{"formula": "free-standing (011) slab of monoclinic (P21/c) Hf0.5Zr0.5O2 with 8 cation layers", "case": "Hf and Zr in alternate planes, with 3 HCl taken up on each face per 38 Å² cell", "xc": "r2SCAN+rVV10", "remark": "not checked against measurements; some molecules are loosely bound and turn easily; sensitive to the arrangement of H; the k-mesh can miss a band edge", "χ (from bulk CBM, face with higher E_vac) [eV]": 4.50, "depth of the bulk conduction band minimum below vacuum on the lower-vacuum-level side [eV]": 3.72}
{"formula": "structural model 3 of SiO2 on (001)-oriented Si", "case": "O vacancy (charge 0; 5.6 Å into the amorphous SiO2 from the interface; nearest its centre are Si at 1.3 Å, Si at 1.3 Å and O at 2.3 Å) in a stack", "xc": "PBEsol on HSE06 geometries", "remark": "atoms' shifts narrowly missed their lab check; one small model of the interface", "defect-induced Si 2p core-level binding energy shift (initial-state approximation, single atom at 3.8 Å from the defect centre, lower-valued of 2 groups there) [eV]": 0.00, "defect-induced initial-state Si 2p binding-energy shift for one atom 3.8 Å from the defect center (higher-valued of 2 site types at that distance) [eV]": 0.09, "initial-state O 1s binding energy shift due to the defect, for a single atom 3.8 Å from the defect centre [eV]": 0.00, "initial-state Si 2p binding energy shift due to the defect, for a single atom 3.9 Å from the defect centre [eV]": 0.08, "initial-state O 1s binding energy shift due to the defect, for a single atom 3.9 Å from the defect centre [eV]": 0.02, "initial-state O 1s binding energy shift due to the defect, for a single atom 4.0 Å from the defect centre [eV]": -0.01}
{"formula": "bare β-Si3N4(10-10)", "case": "recoil ejection of Si from the surface, kick along the outward normal to the Si atom, which has 3 Si-N bonds to the surface and lies 0.08 Å below the highest atom, 1.32 nm² cell at 0 K", "xc": "r2SCAN molecular dynamics", "remark": "not checked against measurements; from the kinematics of one elastic head-on hit from behind, so not a sputtering threshold", "binary-collision lower limit on the He ion energy needed for the threshold recoil [eV]": 32.1, "binary-collision lower limit on the Ne ion energy needed for the threshold recoil [eV]": 14.4, "binary-collision lower limit on the Ar ion energy needed for the threshold recoil [eV]": 14.5, "binary-collision lower limit on the Kr ion energy needed for the threshold recoil [eV]": 18.6, "binary-collision lower limit on the Xe ion energy needed for the threshold recoil [eV]": 24.2, "min. e-beam energy for threshold recoil [keV]": 156}
{"formula": "α-cristobalite SiO2(101) with 4.9 single silanols per nm²", "case": "band of the Si-O stretch of OH bonded to Mo and Si (one mode per cell) at the reacting site after the step O-MoOCl3* + H → O-MoOCl2* + HCl (earlier: MoOCl4 binds at O-H and loses Cl as HCl), 1.6 nm² cell", "xc": "r2SCAN+rVV10", "remark": "such values missed their lab check in r2SCAN+rVV10; the product may have lower forms; less sure, as it couples to atoms that were held", "wave number (harmonic) [cm^-1]": 830}
{"formula": "a-InGaZnO (In:Ga:Zn = 1:3:2)", "case": "O atom (neighbours Ga at 1.92 Å (which has 4 O), Ga at 1.94 Å (4 O), Zn at 2.01 Å (3 O), Zn at 2.07 Å (4 O); 3.51 Å from the defect) at an O vacancy holding one H (charge +1; as H on metal; the missing O was bonded to 1 Ga and 3 Zn; nearest metals Zn at 1.9 Å, Zn at 1.9 Å, Ga at 2.4 Å, Zn at 3.0 Å and Ga at 3.4 Å)", "xc": "LAK on r2SCAN geometries", "remark": "such values missed their lab check; a learned potential made the glass", "oxygen-17 quadrupolar coupling C_Q [MHz]": 2.46, "quadrupole asymmetry parameter η": 0.73}
{"formula": "the reaction SiH3CH3* → CH3* + SiH3* on Co/Si-terminated CoSi(100) precovered with 8.5 Cl per nm²", "case": "1.17 nm² cell", "xc": "harmonic transition-state theory on rev-vdW-DF2", "remark": "this method missed its lab check on clean surfaces' barriers; the surface itself rearranges; the saddle has no imaginary mode on a rigid slab; the layer rearranges into a higher form than its reference, and a lower one may exist", "decadic logarithm of the forward rate coefficient in s⁻¹ at 200 °C": -19.7, "decadic logarithm of the forward rate coefficient in s⁻¹ at 300 °C": -14.7, "decadic logarithm of the forward rate coefficient in s⁻¹ at 400 °C": -11.2, "log10(k_rev/s⁻¹) at 300 °C, per site at unit coverages": 0.4}
{"formula": "rearranged form of amorphous Al2O3 with OH, then modified (OH replaced by F: 5.4 per nm²)", "case": "recoil ejection of AlF from the surface, kick along the outward normal to the group AlF as a whole with ligands that it shared with its neighbours, which has 3 Al-O and 1 F-Al bonds to the surface and whose Al lies 2.24 Å below the highest atom, 1.11 nm² cell at 0 K, one trajectory after a recoil of 21.57 eV", "xc": "r2SCAN molecular dynamics", "remark": "a learned potential made the glass", "polar emission angle of AlFO on clearing the surface [deg]": 52, "translational kinetic energy of AlFO parallel to the surface at the moment of escape [eV]": 0.76, "kinetic energy of AlFO in its center-of-mass frame as it clears the surface [eV]": 2.67, "kinetic energy Ek of the slab as the AlFO comes free of the surface [eV]": 3.68, "Δr_max of the slab atoms as the ejected AlFO comes clear [Å]": 0.71}
{"formula": "amorphous In-Ga-Zn oxide (In:Ga:Zn = 2:3:1)", "case": "O atom (bonded to 1 In and 2 Ga at 1.83 to 2.13 Å) (the higher in coupling of 2 such), defect-free, quenched sample 7", "xc": "DFT-r2SCAN", "remark": "such values missed their lab check; a learned potential made the glass", "oxygen-17 quadrupolar coupling C_Q [MHz]": 5.53, "quadrupole asymmetry parameter η": 0.74}
{"formula": "surface step Al(CH3)3* + NiCl2* → Al(CH3)3Cl* + NiCl* on the aluminum-terminated (100) face of NiAl", "xc": "RPBE//rev-vdW-DF2", "remark": "only an estimate, as no saddle converged; further bonds break past the saddle", "activation barrier with respect to the separately adsorbed reactants [eV]": 0.33}
{"formula": "molybdenum disilicide", "sg": "I4/mmm", "case": "vacancy-mediated migration of Fe, on Mo's site, paired with a vacancy of Mo", "xc": "RPBE on r2SCAN geometries", "remark": "not checked against measurements; an upper bound; activation energies built on it missed their lab check", "migration barrier within the (001) plane [eV]": 5.75, "upper limit on the migration energy for diffusion in all three dimensions [eV]": 6.75, "energy of the highest solute–vacancy exchange transition state above the lowest-energy solute–vacancy pair [eV]": 3.94}
{"formula": "niobium mononitride", "sg": "P-6m2", "case": "vacancy-mediated migration of Be, on N's site, paired with a vacancy of N, rich limits set by the pure elements or spontaneous vacancies, ignoring other compounds", "xc": "RPBE on r2SCAN geometries", "remark": "the same calculation in r2SCAN missed its lab check; diffusion in real samples may be far faster", "activation energy for diffusion including vacancy formation in the niobium-rich limit [eV]": 4.31, "activation energy for diffusion including vacancy formation in the nitrogen-rich limit [eV]": 6.22}
{"formula": "a single In adatom on Si(111), with one F on each top Si atom", "xc": "HSE06+D3(BJ)//r2SCAN+rVV10", "remark": "the same calculation in r2SCAN+rVV10 missed its lab check on metal adatoms; the program warned about an electronic state; an idealized termination", "E_ads (vs. isolated atom, negative = bound) [eV]": -1.730}